Simulation summary

Q: What does DFT-r2SCAN give for the (01-12) surface of Cu3O2 in R-3m (ending in half a plane of Cu over O)?
A: The tensile surface stress averaged over directions is 0.1 N/m.

Q: What does DFT-r2SCAN give for La2W2O9(001) surface in No. 2 (terminated by O over O and O)?
A: The tensile surface stress averaged over directions is 1.1 N/m.

Q: What does r²SCAN+rVV10 give for Sr3GaP3(001) surface in No. 64 (terminated by Sr over 2 Sr)?
A: The tensile surface stress averaged over directions is 0.8 N/m.

Task: estimate the DFT-r2SCAN result for Y3Co2(010) surface in No. 58 (terminated by Co over Y).
Answer: tensile surface stress averaged over directions 0.4 N/m

Task: estimate the DFT-r2SCAN result for Fe3Ir(111) surface in No. 225 (terminated by a half layer of Fe over Fe and Ir).
Answer: tensile surface stress averaged over directions 0.6 N/m

Task: estimate the r²SCAN+rVV10 result for silver isocyanate(10-1) surface in No. 11 (terminated by O over C).
Answer: tensile surface stress averaged over directions 0.2 N/m

Task: estimate the DFT-r2SCAN result for the (100) surface of WCo3 in Pmmn (ending in WCo3 over WCo3).
Answer: tensile surface stress averaged over directions 2.3 N/m

Q: What does DFT-r2SCAN give for YZnGe(10-10) surface in No. 194 (terminated by a half layer of Y over ZnGe)?
A: The tensile surface stress averaged over directions is 1.0 N/m.